First-principles data

compound  space group  case  theory  remark  substitution energy E$_{sub}$ [eV]
monoclinic ordered Sc$_{0.875}$In$_{0.125}$N  C2/m, No. 12  hafnium incorporated on the scandium sublattice (HfSc) (site 4 of 4), 1 in 21  PBE  doubtful  -0.2
monoclinic titanium orthosilicate (TiSiO$_4$)  C2, No. 5  hafnium incorporated on the titanium sublattice (HfTi), 1 in 6  r2SCAN  doubtful: it includes the strain energy of another functional's geometry  -0.8
monoclinic Sn$_2$HfSiO$_8$  C2/m, No. 12  germanium incorporated on the tin sublattice (GeSn), 1 in 6  MACE-MPA-0 (machine-learned potential)  -  0.2
trigonal ordered Cd$_{0.75}$Zn$_{0.25}$S  P3m1, No. 156  gallium incorporated on the zinc sublattice (GaZn), under -2.4% of biaxial strain in the (0001) plane (on the ordered crystal's own axes), 1 in 4  SevenNet-l3i5+D3(BJ) (machine-learned potential)  -  0.3
α-Mg3Bi2  P-3m1  Sb substituting for Mg (6-fold site), 1 in 18  PBEsol  doubtful  1.2
orthorhombic SnHfO$_4$  Cmmm, No. 65  nitrogen incorporated on the oxygen sublattice (NO) (next to 2 Hf and 1 Sn), 1 in 16  PBE  -  5.1
cadmium telluride (CdTe)  -  chlorine incorporated on the tellurium sublattice (ClTe), 1 in 16  rev-vdW-DF2  doubtful: it includes the strain energy of another functional's geometry  0.0
trigonal Ga$_5$BP$_6$  P3m1, No. 156  sulfur incorporated on the phosphorus sublattice (SP) (site 3 of 6), 1 in 18  MS2  doubtful: it includes the strain energy of another functional's geometry  0.6